Calculated properties

Calculations on the gas-phase dissociative electron attachment e⁻ + Si2 → Si⁻ + Si (parent molecule: disilicon) with CCSD(T)//ωB97X-D3(BJ) (remark: not checked against measurements) yield a thermochemical threshold energy at 0 K of 1.81 eV.